When Ta2Ga in I4/mmm is calculated with WC, the density of states within about 0.2 eV of the Fermi energy is 0.789 states/eV per atom and the ⟨vF⟩ is 3.224 10⁵ m/s.
When D022 VPt₃ in I4/mmm is calculated with DFT (LDA), the density of states within about 0.2 eV of the Fermi energy is 0.953 states/eV per atom, the ⟨vF⟩ is 3.032 10⁵ m/s, the spin polarization around the Fermi energy is 25.71 % and the largest atomic spin magnetic moment is 0.502 μ_B. In experiments on VPt3 (phase not stated), the ordered moment is 1 μB (for V, 1.7 K, atomically ordered).
We ran BEEF-vdW on UPt₂Sn in P6₃/mmc (+0.8% biaxial strain parallel to (0001)) and found that its density of states within about 0.2 eV of the Fermi energy is 1.297 states/eV per atom, its spin polarization around the Fermi energy is 42.33 % and its largest atomic spin magnetic moment is 2.157 μ_B.
We ran DFT-PBEsol on HfPdNiAl in P-3m1 and found that its density of states within about 0.2 eV of the Fermi energy is 0.557 states/eV per atom.
We ran MS2 on KCaTa2O6 in Fm-3m (on the lattice of KBaTa2O6) and found that its density of states within about 0.2 eV of the Fermi energy is 0.170 states/eV per atom.
We ran DFT-PBEsol on Ni2AuSn4 in R-3m (+2.4% biaxial strain in the (11-20) plane) and found that its density of states within about 0.2 eV of the Fermi energy is 0.400 states/eV per atom, its energy relative to the unstrained structure is 10.82 meV/atom and its average in-plane stress (tensile positive) is 3.473 GPa.
When Ni₃AgCu₂Al₂ in Pmmm (using the Pt₃AgCu₂Al₂ cell parameters) is calculated with r²SCAN+rVV10, the density of states within about 0.2 eV of the Fermi energy is 0.463 states/eV per atom.
We ran DFT-r2SCAN on NbW8 in I4/mmm (-1.5% biaxial strain in the (001) plane) and found that its density of states within about 0.2 eV of the Fermi energy is 0.362 states/eV per atom, its energy relative to the unstrained structure is 13.06 meV/atom and its average in-plane stress (tensile positive) is -8.813 GPa.
We ran DFT-HSE06 on NiAgIn₂ in P2₁/m and found that its density of states within about 0.2 eV of the Fermi energy is 0.324 states/eV per atom.
When MoCuAl₂ in P4/mmm (+2.4% biaxial strain parallel to (100)) is calculated with DFT (LDA), the density of states within about 0.2 eV of the Fermi energy is 0.629 states/eV per atom, the ⟨vF⟩ is 3.499 10⁵ m/s, the energy relative to the unstrained structure is 8.183 meV/atom and the average in-plane stress (tensile positive) is 3.960 GPa.
When gamma-MoNi₃ (+2.4% biaxial strain parallel to (010)) is calculated with DFT-PBEsol, the density of states within about 0.2 eV of the Fermi energy is 0.707 states/eV per atom, the energy relative to the unstrained structure is 18.28 meV/atom and the average in-plane stress (tensile positive) is 10.71 GPa.
We ran WC on Ni2Fe in P2/m and found that its density of states within about 0.2 eV of the Fermi energy is 0.891 states/eV per atom, its spin polarization around the Fermi energy is -64.62 % and its largest atomic spin magnetic moment is 2.688 μ_B.